| Formula | Symmetry | System | Theory | Remark | Result |
|---|---|---|---|---|---|
| a-Ga2O3 | - | O atom (bonded to 3 Ga; 2.50 Å from the defect) at an O vacancy holding one H (charge -1; as H on metal; the missing O was bonded to 4 Ga; nearest metals Ga at 1.2 Å, Ga at 1.5 Å, Ga at 3.2 Å, Ga at 3.4 Å and Ga at 3.4 Å) | LAK on r2SCAN geometries | such values missed their lab check; a learned potential made the glass; metals trap two of the electrons, and in HSE06 such forms are almost never as stable as charge +1 | nuclear quadrupole coupling constant C_Q of ¹⁷O 5.48 MHz |
| aqueous reaction of H2SO4 with Si(NHSiH3)2(OH)–NHSiH3 (a molecular model of silicon nitride) to cleave the Si–N linkage | - | 3 extra explicit H2O, [preassociated etchant] = 1 M, associative mechanism | PBE0-D3(BJ)/SMD//B3LYP-D4 | this method missed its lab check | complexation free energy at 25 °C (reactant complex minus separated reactants) -2.5 kJ mol⁻¹; Gibbs free energy of the first transition state (Si-O bond formation) relative to the separated reactants at 25 °C 25.1 kJ mol⁻¹; ΔG of the first intermediate (adduct) vs. separated reactants at 25 °C 9.6 kJ mol⁻¹; ΔG of the second intermediate vs. separated reactants (adduct, 25 °C) 9.1 kJ mol⁻¹; ΔG(separated reactants → TS2) at 25 °C (H transfer) 8.2 kJ mol⁻¹; free energy of adduct intermediate IM3 with respect to the isolated reactants at 25 °C -9.2 kJ mol⁻¹ |
| B2 RhBe | - | geometry optimized at the r²SCAN level | LAK + Boltzmann transport with a constant mean free path | the same calculation in r2SCAN missed its lab check | effective carrier density derived from the magnitude of the averaged Hall coefficient at 295 K 4.39 ×10²² cm⁻³; Hall mobility at 295 K normalized to a 1 nm mean free path 2.52 cm²/(V s) |
| single Mo adatom on a (1×1) Ta bilayer on Mo(110) | - | - | RPBE | the same calculation in r2SCAN+rVV10 missed its lab check on metal adatoms; the added element's arrangement is assumed | ΔE_ads from the free atom (negative = exothermic) -4.287 eV |
| pair of neutral Be and In atoms in vacuum | - | lowest potential curve found, separated-atom asymptote set to zero | scalar-relativistic LDA | not checked against measurements | potential energy of interaction with the atoms 0.4 Å apart 790.5 eV; potential energy of interaction with the atoms 0.45 Å apart 580.2 eV; potential energy of interaction with the atoms 0.5 Å apart 438.6 eV; potential energy of interaction with the atoms 0.6 Å apart 263.4 eV; potential energy of interaction with the atoms 0.7 Å apart 158.5 eV; potential energy of interaction with the atoms 0.8 Å apart 96.69 eV |
| reduced-density amorphous InGaZnO4 (ρ = 5.53 g cm⁻³) | - | O atom (bonded to 3 In and 1 Ga; 3.91 Å from the defect) at interstitial H (charge +1; as a hydroxyl; nearest metals Zn at 2.5 Å, Ga at 2.7 Å, In at 2.8 Å, Zn at 2.9 Å and Zn at 3.0 Å) | LAK on r2SCAN geometries | such values missed their lab check; a learned potential made the glass | nuclear quadrupole coupling constant C_Q of ¹⁷O -1.63 MHz |
| a Si dangling bond (backed by two Si and one O) near the interface of Al2O3 on Si(001) | - | 0.6 Å into the Si from interface 1, the upper (001) face of Si against Al2O3, total charge 0, reaction: Si• + H2O → Si-OH + H | LC-ωPBE | one path at one site in one model; the released atom ends up bonded, not free; an end point may not be fully relaxed; more than one step, with one saddle converged; the path dips below its start; not checked against measurements | activation barrier in the forward direction 0.54 eV |
| fluorine substituting for oxygen at the 180-degree domain wall on (100) in tetragonal PbTiO3 | - | strained to match SrTiO3 in a and b, defect carrying charge +1 at (0.5, 0, 0.5) in units of the non-polar parent's lattice vectors, sheet density of one defect per 65 Å² of wall, wall translated with a flat profile | r2SCAN on r2SCAN+rVV10 geometries | not checked against measurements | Eb of the pristine domain wall (same wall area) 0.331 eV |
| wet-chemical oxidation of the Ge-Ge bond in a Ge(GeH3)F2-GeH3 cluster representing germanium by aqueous HO2⁻ | - | 3 additional explicit water molecules, 1 M etchant, stepwise oxidation | r2SCAN-D4/SMD//B3LYP-D4 | this method missed its lab check; the change with temperature is unreliable; ωB97M-V's barriers for Ge and SiGe are far above those from measured etch rates | log10 k (Eyring, per bond, k in s⁻¹, 80 °C, 1 M etchant) 5.7 |
| β-Si3N4 | P63/m, no. 176 | Ge incorporated on the N sublattice (Ge_N), charge +2, spin 1/2, on the N site with 3 Si at a mean 1.73 Å, about C1 symmetry, nucleus: Si with 3 N at 1.68 to 1.70 Å and 1 Ge at 2.35 Å, 2.35 Å from the atom with the most spin | HSE06 hybrid DFT | this charge is never the stable one; the isotropic part lacks core polarization | ²⁹Si A-tensor principal component of least magnitude -40.2 MHz; ²⁹Si principal hyperfine coupling constant (intermediate in magnitude) -41.2 MHz; largest-magnitude principal value of the ²⁹Si hyperfine tensor -94.3 MHz |
| bare (110)-oriented tungsten surface | - | Ge atom (in GeH; bonded to H, and to 4 W of the surface) of reacted GeH4 (split into GeH (on W) and 3 × H (on W)), areal coverage of 0.88 per square nanometer | r2SCAN on r2SCAN+rVV10 geometries | other products may be lower | Bader atomic charge q(Ge) in the electronic ground state -0.11 e; Ge Bader charge (core-hole state, incl. hole charge) -0.36 e; number of electrons gained by the adsorbate on core-hole formation from Bader analysis, which overestimates the charge transfer 1.18 |
| O dangling bond (backed by one Si) with added H near the interface of SiO2 on Si(001) (model 2) | - | a-SiO2 side of interface 2, d = 3.8 Å | r2SCAN meta-GGA | one site in one model; this method missed its lab check | length of the O-H bond, charge 0 0.963 Å; harmonic O–H stretching wavenumber in charge state 0 3749 cm-1; anharmonic ν(O-H), q = 0 3547 cm-1; harmonic O-D stretch wavenumber at charge state 0 2729 cm-1; O-D stretch frequency including anharmonicity, defect charge 0 2622 cm-1 |
| amorphous multicomponent oxide with In, Ga and Zn cations in a mole ratio of 3:1:2 | - | O atom (bonded to 2 In and 1 Zn; 3.45 Å from the defect) at an O vacancy holding one H (charge -1; as H on metal; the missing O was bonded to 2 In and 2 Zn; nearest metals In at 1.3 Å, In at 1.7 Å, In at 2.8 Å, Zn at 3.8 Å and Ga at 3.8 Å) | r2SCAN meta-GGA | not checked against measurements; a learned potential made the glass; metals trap two of the electrons, and in HSE06 such forms are almost never as stable as charge +1; without the cell's charged background, about 0.2 eV higher per unit of positive charge; with the core hole its sign may differ | initial-state O 1s core-level shift (CLS) from the mean O binding energy in the defect-free film -0.17 eV; initial-state ΔBE(O 1s) vs. the same atom without the defect 0.10 eV |
| surface reaction Ti(NH)Br2* + H* ⟶ Ti(NH)Br* + HBr* on the N/Ti-terminated TiN(100) slab | - | - | RPBE//rev-vdW-DF2 | freeing the products takes more than this barrier; only an estimate, as no saddle converged; a reactant or product has no intact minimum | transition-state energy relative to the separately adsorbed reactants 2.27 eV |
| wurtzite-type GaN with Sc substituting 16.7% of the cations in c-axis-oriented columns | - | Ga40Sc8N48 supercell, cell shape and volume relaxed to zero stress | DFT-LDA | not checked against measurements | clamped static relative permittivity perpendicular to the c axis 10.38; static dielectric constant along c at fixed strain 11.85 |
| bare (0001) surface of α-Al2O3 | - | band of the antisymmetric deformation of CH3 bonded to N (mixed with the antisymmetric deformation of CH3 bonded to Si; 4 modes per cell) at the reacting site after the step SiMe3(NMe2) → SiMe3* + NMe2*, in-plane cell area of 1.4 nm² | r2SCAN+rVV10 | such values missed their lab check in r2SCAN+rVV10; the product may have lower forms | minimum harmonic wavenumber among the band's modes 1462 cm-1; maximum harmonic wavenumber among the band's modes 1505 cm-1; band position in the harmonic approximation with the electric vector perpendicular to the surface 1503 cm-1; harmonic vibrational wavenumber for polarisation in the surface plane 1473 cm-1 |